r2SCAN on r2SCAN+rVV10 geometries gives reacted N,N'-dimethyl-2,4-pentanediimine (enamine) (turned into C7H15N2 (with H from the slab, with no bond to the surface)) on α-cristobalite SiO2 (101) with silanol number α_OH = 4.9 nm⁻² (single silanols) (θ = 0.61 nm⁻²) (remark: other products may be lower) an adsorption-induced vacuum level shift ΔE_vac (relative to the surface without adsorbate) of -0.93 eV.